DFT results

When cubic NbMoRuCo [F-43m, No. 216] (+2.4% axial strain in the [111] direction) is calculated with GGA-PBEsol, the volume is 14.1 Å³ per atom.

We ran r²SCAN on tetragonal HfTi4C4P [I4/mmm, No. 139] and found that its average DOS within approximately ±0.2 eV of the Fermi level is 0.222 states/eV per atom.

We ran PBEsol0 on trigonal Hf4SnS9Se [P3m1, No. 156] (at 8 GPa) and found that its calculated energy band gap is 1.49 eV.

When orthorhombic Sc3CoAg2 [Cmmm, No. 65] (-1.2% (001) biaxial strain) is calculated with HSE, the average DOS within approximately ±0.4 eV of the Fermi level is 0.542 states/eV per atom, the E(ε) − E(0) is 2.006 meV/atom and the average in-plane normal stress (+ tensile, − compressive) is -1.245 GPa.